Al3In3P2N3Sb (Pmm2, No. 25), +1% biaxial strain parallel to (100), zero out-of-plane strain; AM05; mean density of states in a window of roughly ±0.4 eV centred on EF 0.253 states/eV per atom
NaBaTiBiO6 (F-43m, No. 216); BLYP; theoretical minimum direct energy gap 0.811 eV
HfZr2PtSe8 (C2/m, No. 12); PET-OMat-S+D3(BJ) (machine-learned potential); volume 23.4 Å³ per atom
ScCu2Zn (Fm-3m, No. 225); mBEEF; heat of formation -0.29 eV/atom
CoPt2Cu5 (I4/mmm, No. 139); r²SCAN; heat of formation -0.04 eV/atom
CaSnS2 (P4/mmm, No. 123); RPA@r2SCAN (remark: doubtful: it includes the strain energy of another functional's geometry); E − E(P21/m) -13.61 meV atom⁻¹
GdYO4 (Cm, No. 8), lattice parameters set to LuYO4 values; r²SCAN; largest local spin magnetic moment μ_spin 6.748 μ_B
Cs4TaSb3N8 (P-4, No. 81); HSE06; theoretical minimum direct energy gap 2.760 eV
PdV2S2Se4 (C2/m, No. 12); HSE06+D3(BJ) (remark: doubtful: it includes the strain energy of another functional's geometry); heat of formation -0.69 eV/atom
Fe2In (P-3m1); PET-OMat-S (machine-learned potential); elastic stiffness coefficient c44 49.82 GPa; Hill-averaged Poisson ratio 0.314; vL (polycrystal) 4.665 km s⁻¹; transverse acoustic velocity vT in polycrystalline form 2.431 km s⁻¹; θD from the mean sound velocity 329.9 K
SrBi2S6 (P-31m, No. 162); r²SCAN; volume 28.2 Å³ per atom
Rh3Ni3Ru2Al8 (P4/mmm, No. 123); PET-OMat-S (machine-learned potential); heat of formation -0.83 eV/atom
AmOBr (americium oxybromide), two-dimensional (2D) nanosheet; HSE06; largest local spin magnetic moment μ_spin 5.406 μ_B
tetragonal strontium stannate (I4/mcm, No. 140), (001) in-plane biaxial strain of +3%; r2SCAN+D3(BJ); electron band mass 0.28 m_e
Pd7Pb (Fm-3m, No. 225), lattice parameters set to Ag7Pb values; mBEEF; mean density of states in a window of roughly ±0.2 eV centred on EF 1.484 states/eV per atom
K2ZrTaS6 (Fm-3m, No. 225); HSE06 (remark: without LO-TO splitting); highest Γ-point phonon frequency 474 cm-1